First-principles data

Eu2ZnAl3 [R-3m] by SCAN (remark: doubtful) -> density of states within about 0.2 eV of the Fermi level 1.055 states/eV per atom, spin polarisation near the Fermi level 58.47 %
HgCl [I4/mmm], +1% biaxial strain in the (100) plane by rev-vdW-DF2 (remark: doubtful) -> hole mass (harmonic mean over directions) 1.057 m_e
Pd4Cu5Sn3 [P3m1] by DFT (r2SCAN) -> density of states within about 0.4 eV of the Fermi level 0.322 states/eV per atom
Sn5Ge5Si6 [Cm] by PET-OMat-S (machine-learned potential) -> lowest optical phonon at the zone centre (negative if imaginary) 31.62 cm⁻¹